Calculated properties

Within r2SCAN, an O atom (bonded to 1 In and 2 Ga at 1.78 to 2.05 Å) in amorphous InGaZnO4 quenched at 270 K/ps (pristine, quenched model 8) (remark: such values missed their lab check; a learned potential made the glass; the sign means little, as η is near 1) is found to have a nuclear quadrupole coupling constant C_Q of ¹⁷O of -5.25 MHz and an asymmetry η_Q of the quadrupole coupling tensor of 0.96.

Within scalar-relativistic PBE0, a two-atom system of uncharged C and Co in free space (for the lowest-energy unrestricted determinant found) (remark: unlike r2SCAN's) is found to have a N_α − N_β at R = 0.2 Å of 1 and a N_α − N_β at R = 0.35 Å of 1.

the asymmetric 43.2° grain boundary (5 -8 4)/(-10 -2 1) (Σ35) in fcc Rh was studied in LAK + Landauer transport (remark: the same calculation in r2SCAN missed its lab check), where its RA product equals 0.425 fΩ m², its mean reflection coefficient for electrons arriving from the (5 -8 4) grain equals 49.0 %, its mean reflection coefficient for electrons arriving from the (-10 -2 1) grain equals 50.8 % and its Landauer conductance per unit area equals 1.175 ×10¹⁵ S/m².

V on Si's site in β-Si3N4 (space group P63/m) (charge -1, 2 unpaired electrons) was studied in r2SCAN, where its d(V–N) to the closest N atom equals 1.88 Å, its bond-stretching force constant k between V and its nearest N neighbor equals 16.0 eV/Å², its V–N distance (2nd to 3rd nearest N atoms) equals 1.93 Å, its k_stretch(V–N) for the 2nd–3rd closest N atoms to V equals 13.3 eV/Å², its 4th shortest V–N interatomic distance equals 1.95 Å and its V–N stretching force constant for the 4th nearest N atom equals 11.5 eV/Å².

Ce-alloyed polar Pca2₁ Hf0.5Zr0.5O2 with Ce on 6.25% of cation sites (fully relaxed, one Hf15Zr15Ce2O64 SQS, uniform switching through the tetragonal P4_2/nmc structure) was studied in PBEsol (remark: the same calculation in r2SCAN+rVV10 missed its lab check; real films switch at far lower fields), where its E_c,int from the path's maximum slope, forward direction equals 11.7 MV/cm and its ideal coercive field from the steepest point of the switching energy profile, backward equals 11.4 MV/cm.

O bound to the Si vacancy in cobalt monosilicide (CoSi) (space group P213) was studied in PBEsol on rescaled r²SCAN geometries (remark: not checked against measurements), where its log₁₀(N_vac/N_host) for a trapped O fraction of 0.5 at T = 100 °C equals -29.3, its log₁₀(N_vac/N_host) for a trapped O fraction of 0.5 at T = 400 °C equals -16.5 and its log₁₀(N_vac/N_host) for a trapped O fraction of 0.5 at T = 800 °C equals -10.6.

Within r²SCAN on r²SCAN+rVV10 geometries, a freestanding MgO thin film with (100) surfaces and 8 cation layers derived from the Fm-3m rocksalt structure (2×2 lateral supercell (A = 35 Å²), top and bottom surfaces each carrying 2 HF) (remark: not checked against measurements; sensitive to the arrangement of H) is found to have an abs(E_vac(top face) − E_vac(bottom face)) of 0.00 eV.

SiMe4 adsorbed on bare CoSi2(111), ending in a Si-Co-Si trilayer (coverage 0.91 per nm², intact) was studied in vdW-DF2 (remark: not checked against measurements), where its ΔE_ads (negative means binding) equals -0.36 eV.

Within PBE0-D3(BJ), the gas-phase reaction NiI2 + H2 → NiHI + HI is found to have a magnitude of the imaginary vibrational frequency at the first-order saddle point of 468 cm⁻¹, a length of the cleaving H-H bond at the saddle point of 1.942 Å, a transition-state Ni-I bond length (bond being broken) of 2.826 Å, an I-H distance of the forming bond at the TS of 1.639 Å and a Ni-H distance of the forming bond at the TS of 1.529 Å.

Within rev-vdW-DF2, the surface reaction Al(N(CH3)2)F(ads) → Al(N(CH3)2)(ads) + F(ads) on RuAl(100) with Al termination is found to have a breaking Al-F bond distance at the TS of 3.48 Å, a magnitude of the imaginary vibrational wavenumber at the saddle point, slab kept rigid of 103 cm⁻¹, a total net Bader charge of the adsorbed species in the TS geometry of -1.43 e and a ZPE difference between transition state and initial state of -0.03 eV.

Within HSE06 (partly with r²SCAN force constants) + T-matrix and Boltzmann transport, Co on C's site in 4H-SiC (space group P63mc) (4H polytype, quasi-cubic (k) C site, charge -1, Co relaxed off the site, like an interstitial beside a vacancy, no free-carrier scattering, 1e20 defects/cm³) (remark: the same calculation in r2SCAN missed its lab check on dopants that give free carriers; the defect's scattering is probably a little low; from a small supercell, whose images affect the defect strongly) is found to have an average inverse phonon lifetime due to defects at 2 THz of 0.96 ns⁻¹, an average inverse phonon lifetime due to defects at 3 THz of 6.8 ns⁻¹, an average inverse phonon lifetime due to defects at 4 THz of 40 ns⁻¹, an average inverse phonon lifetime due to defects at 6 THz of 300 ns⁻¹, an average inverse phonon lifetime due to defects at 8 THz of 170 ns⁻¹ and an average inverse phonon lifetime due to defects at 12 THz of 180 ns⁻¹.

Within r²SCAN on r²SCAN+rVV10 geometries, the adsorbed product of the step N-H* + SiMe3(NMe2) → N-SiMe3* + HNMe2 on GaN(10-10), with one NH2 on each top Ga and one H on each top N (coverage 1.01 per nm²) (remark: the product may have lower forms) is found to have an E_vac(with adsorbate) − E_vac(without adsorbate) of 0.10 eV.